Computed values

With r2SCAN+rVV10, we obtain for an O atom (in CHO2; bonded to C, and to Mo of the surface; accepting an H bond from O) of reacted HCOOH (split into CHO2 (on Mo) and H (on O)) on Mo(110) slab with a p(2×1) array of O adatoms in threefold-coordinated hollows (½ monolayer) (coverage = 0.89/nm2) (remark: other products may be lower) a length of the O–C bond of 1.25 Å, an O–Mo bond length to the surface of 2.20 Å, a hydrogen-bond distance to the H of the donor O–H group of 2.02 Å and a height above the topmost non-hydrogen atom of the adsorbate-free surface of 0.9 Å. Calculations on an inhibitor layer of pyridine (bound by pyridine → C5H4N* + H*) on bare TiSi2 (C54) (001) (1.57 nm² supercell) with r2SCAN+rVV10 (remark: this method missed its lab check on layers' densities and losses; the slab has a lower form) yield a saturation coverage θ_sat (filled until no sites remain or further molecules gain over 1.0 eV less than the first) of 3.8 molecules per nm². Calculations on a-InGaZnO4 (cooled at 3 K/ps) with interstitial H (charge state -1, H–Zn bonds 1.81 and 1.97 Å, H–Ga bond 2.03 Å, shortest H–O distance 2.54 Å) with r2SCAN (remark: a learned potential made the glass; this method's wavenumbers just missed their lab check) yield a highest-frequency H vibrational mode (harmonic) of 1195 cm^-1 and a net charge on H by Bader partitioning of -0.50 e. Calculations on the gas-phase reaction SiMe3(OMe) + H2O → SiMe3(OH) + MeOH with transition-state theory on ωB97M-V//PBE0-D3(BJ) (remark: not checked against measurements; the barrier from the reactants' complex may be much higher) yield a base-10 logarithm of the per-molecule reaction rate in s⁻¹ at 200 °C and p(co-reactant) = 100 Pa of -11.7, a base-10 logarithm of the per-molecule reaction rate in s⁻¹ at 300 °C and p(co-reactant) = 100 Pa of -9.4 and a base-10 logarithm of the per-molecule reaction rate in s⁻¹ at 400 °C and p(co-reactant) = 100 Pa of -7.7. Calculations on a freestanding (011)-oriented ZrO2 thin film 8 cation layers thick, cut from the ferroelectric orthorhombic Pca2_1 phase (polar c axis, +1.5% in-plane biaxial strain, 1 OH⁻ on the P+ face and 1 H⁺ on the P− face per 39 Å²) with r2SCAN+rVV10 (remark: not checked against measurements) yield an average Bader charge on the cations of cation plane 1, counting from the surface with positive polarization charge of 2.63 e, an average Bader charge on the cations of cation plane 2, counting from the surface with positive polarization charge of 2.66 e, an average Bader charge on the cations of cation plane 3, counting from the surface with positive polarization charge of 2.67 e, an average Bader charge on the cations of cation plane 4, counting from the surface with positive polarization charge of 2.67 e, an average Bader charge on the cations of cation plane 5, counting from the surface with positive polarization charge of 2.68 e and an average Bader charge on the cations of cation plane 6, counting from the surface with positive polarization charge of 2.67 e. Calculations on gaseous GeH3(SH) (name: (sulfanyl)germane) with B2GP-PLYP-D3(BJ)//ωB97X-D3(BJ) (remark: not checked against measurements) yield a vertical IE of 9.63 eV and an IE_ad of 9.35 eV. Calculations on the reaction O-H* + Ru(tmm)(CO)3 → O-Ru(CO)3(tmm·H)* (Ru(tmm)(CO)3 = tricarbonyl(trimethylenemethane)ruthenium) at a full inhibitor layer of (dimethylamino)dimethyl(3,3,3-trifluoropropyl)silane (bound by SiMe2(C2H4CF3)(NMe2) + H* → SiC5H10F3* + C2H7N; 0.7 per nm²) on methylated a-SiO2 representing SiOCH, with surface densities of 2.8 nm⁻² for Si-CH3 and 1.4 nm⁻² for OH (1.45 nm² supercell) with rev-vdW-DF2//r2SCAN+rVV10 (remark: not checked against measurements; includes a rearrangement of the surface; one patch of a glass that a learned potential made; the slab may have a lower form) yield a reaction energy from the separated reactants to the adsorbed products of 0.64 eV. With PBEsol, we obtain for polar orthorhombic (Pca21) ZrO2 with La on 6.25% of the cation sites and compensating vacancies on 1.56% of the O sites, with the dopants filling adjacent cation planes in turn, normal to the polar phase's b axis (stress-free, Zr30La2O63 cell) (remark: not checked against measurements) a mean electronic dielectric constant of 5.46. With r2SCAN+rVV10//rev-vdW-DF2, we obtain for CH2CCCCH2 on Co/Si-terminated CoSi2(110) (remark: the same calculation in rev-vdW-DF2 missed its lab check on binding energies) a Gibbs adsorption energy within the harmonic approximation at 200 °C and 10 Pa of -2.19 eV, a Gibbs adsorption energy within the harmonic approximation at 300 °C and 10 Pa of -1.88 eV and a Gibbs adsorption energy within the harmonic approximation at 400 °C and 10 Pa of -1.56 eV. Calculations on a Ga atom (bonded to 4 O; 3.08 Å from the defect) at an O vacancy (charge +2; the missing O was bonded to 2 In and 1 Zn; nearest metals In at 2.6 Å, In at 2.6 Å, Zn at 2.9 Å, Ga at 3.1 Å and In at 3.5 Å) in amorphous In-Ga-Zn oxide (In:Ga:Zn = 3:1:1) with LAK on r2SCAN geometries (remark: such values missed their lab check; a learned potential made the glass; includes a lasting rearrangement of the glass) yield a C_Q(⁷¹Ga) of -15.9 MHz. Calculations on an O atom (bonded to 3 In; to 4 In without the defect; 2.78 Å from the defect) at an O vacancy holding two H (charge +2; as one H on metal and a hydroxyl; the missing O was bonded to 4 In; nearest metals In at 1.9 Å, In at 2.2 Å, In at 2.3 Å, In at 2.5 Å and In at 3.7 Å) in non-crystalline In2O3 with r2SCAN (remark: not checked against measurements; a learned potential made the glass; without the cell's charged background, about 0.2 eV higher per unit of positive charge; with the core hole its sign may differ) yield an initial-state ΔBE(O 1s) vs. the O mean in the defect-free film of 0.08 eV and a defect-induced initial-state shift in the O 1s binding energy of the same atom of 0.30 eV. With ωB97X-D3(BJ), we obtain for the gas-phase oxidative addition Ru(CO)3 + HCl → RuHCl(CO)3 a chlorine–hydrogen distance across the broken bond in the product of 3.14 Å, a Cl–H Mayer bond order in the product (broken bond) of 0.00, a Ru–Cl internuclear separation for the product's new bond of 2.33 Å, a Mayer bond order (MBO) of the newly formed Ru–Cl bond in the product of 0.82, a Ru–H internuclear separation for the product's new bond of 1.54 Å and a Mayer bond order (MBO) of the newly formed Ru–H bond in the product of 0.92. With PBEsol at r2SCAN's lattice, we obtain for the V(N)–C(Si) complex in beta-Si3N4 [P6_3/m] (charge +3, Cs symmetry, local vibrational mode: the 2nd highest of 2) a wave number within the harmonic approximation of 1240 cm^-1. Calculations on tetrakis(ethylmethylamido)hafnium adsorbed on a full inhibitor layer of butylphosphonic acid (bound by BuPO3H2 + OH* → PC4H10O3* + H2O; 3.3 per nm²), less one molecule per cell, on OH-terminated amorphous HfO2 (6.7 OH nm⁻²) (1.19 nm² supercell) with transition-state theory on rev-vdW-DF2//r2SCAN+rVV10 (remark: not checked against measurements; one patch of a glass that a learned potential made; with estimated vibrations) yield an Arrhenius activation energy E_a,des for desorption of the intact molecule, T = 250 °C of 1.16 eV, a log10 of the molecular desorption rate constant in s⁻¹ at 150 °C of 6.7, a log10 of the molecular desorption rate constant in s⁻¹ at 250 °C of 9.3 and a log10 of the molecular desorption rate constant in s⁻¹ at 350 °C of 11.1. With LAK ΔSCF on r2SCAN geometries, we obtain for an O atom (neighbours Zn at 2.03 Å (which has 4 O), In at 2.10 Å (5 O), In at 2.11 Å (6 O), In at 2.17 Å (6 O); 3.94 Å from the defect) at an O vacancy holding one H (charge -1; as H on metal; the missing O was bonded to 1 In and 3 Zn; nearest metals Zn at 1.6 Å, Zn at 1.8 Å, In at 2.0 Å, Zn at 2.2 Å and Zn at 3.1 Å) in amorphous 5:1:6 indium-gallium-zinc oxide (remark: not checked against measurements; a learned potential made the glass; it may ionize in a larger cell; metals trap two of the electrons, and in HSE06 such forms are almost never as stable as charge +1; without the cell's charged background, about 0.2 eV higher per unit of positive charge) a ΔBE(O 1s) relative to the O mean in the defect-free film of -0.13 eV. Calculations on an O atom (bonded to 1 H at 1.00 Å, 1 Al at 2.04 Å and 2 In at 2.16 to 2.48 Å; bonded to the added H; 0.7 Å into the amorphous In3GaZn2O8 from the interface) at an O vacancy with added 2 H (charge +3; spin moment 1 μB; 1.9 Å into the amorphous In3GaZn2O8 from the interface) in a stack of a-Al2O3/a-In3GaZn2O8 stack with r2SCAN ΔSCF on HSE06 geometries (remark: atoms' shifts narrowly missed their lab check; one small model of the interface; the mean of any spin-split line; includes a wider rearrangement of the stack; the passivant doesn't stay bonded at the defect) yield a ΔE_B(O 1s) relative to the same atom in the defect-free system of 2.03 eV. With ωB97M-V/SMD//B3LYP-D4 with no outer waters, we obtain for the aqueous equilibrium [CdF3(H2O)2]⁻ + F⁻ ⇌ [CdF4]²⁻ + 2 H2O (remark: this method missed its lab check; the method's mean absolute error on like measurements is 8.1 log units) a binding constant expressed as log10 K at 25 °C of 8.2 and a Δ_rG° at 25 °C of -46.9 kJ/mol. With r2SCAN+rVV10, we obtain for a short-circuited metal-insulator-metal stack (metal: Mo(111), insulator: wurtzite AlN(0001)) (8 cation planes thick, bcc Mo strained to fit the film, abrupt single-domain model, at the interface that the polarization points away from) (remark: not checked against measurements; an electrode reconstructed) a d(outermost film cations–first electrode plane) of 2.34 Å, a vertical buckling in the electrode's terminating layer at the interface of 0.22 Å, a Bader charge per unit area of the electrode half nearer the interface of 3.84 e/nm², a mean Bader charge on the outermost nitrogen atoms of the film of -2.16 e and a maximum N–cation rumpling at the film's termination (positive for N outward) of 0.65 Å. With rev-vdW-DF2//PBE0-D3(BJ), we obtain for the gas-phase reaction Al(N(CH3)2)2(MeCp) → Al(cyclo[C(CH2)CHCHCHCH])(N(CH3)2) + HN(CH3)2 (remark: not checked against measurements) a heat of reaction, ΔH, at 298 K of 205.7 kJ/mol. Calculations on RuO3 adsorbed on Ru(0001) with an I precoverage of 5.9 nm⁻² (surface cell area 1.02 nm²) with rev-vdW-DF2 (remark: this method missed its lab check on clean surfaces) yield an E_ads (negative if bound) of -2.90 eV and a change in adsorption energy relative to the clean surface (positive = weaker binding) of 2.03 eV. With ωB97M-V//ωB97X-D3(BJ), we obtain for the Cl-loss channel forming IrH⁻ in DEA to gaseous IrHCl (remark: not checked against measurements; unsure, as CCSD(T) disagrees) a 0 K thermochemical limit for the reaction of 2.27 eV. With CCSD(T)//ωB97X-D3(BJ), we obtain for the gas-phase ion-pair formation e⁻ + HMe-amd → CH3NCCH3⁺ + NHMe⁻ + e⁻ (parent molecule: N,N'-dimethylacetamidine) (remark: not checked against measurements) a 0 K thermochemical limit for the reaction of 9.03 eV. Calculations on the Σ39 (752)[-111] symmetric tilt grain boundary in fcc Rh with PBEsol + Landauer transport (remark: the same calculation in r2SCAN missed its lab check) yield an areal resistance of 0.446 fΩ m², a ⟨R⟩, average electron reflection probability of 50.6 % and a Landauer conductance per unit cross-sectional area of 1.134 ×10¹⁵ S/m². With ωB97M(2)//PBE0-D3(BJ), we obtain for the gas-phase reaction SnCl(NH2)3 → SnCl(NH2)2 + NH2 (remark: not checked against measurements) a reaction enthalpy for bond cleavage at 298 K of 313.4 kJ/mol.